Computed values

- Sc₆Au₅Ga(010) (space group No. 65), 7.1 Å slab: HISS work function 3.8 eV
- Ag₄Cu(100) (space group No. 129), 5.7 Å slab: MEAM (force field) (remark: doubtful: the cells may differ in a second way, such as a distortion that only some of them made, so their differences needn't come from the stated change) surface energy 1.0 J/m2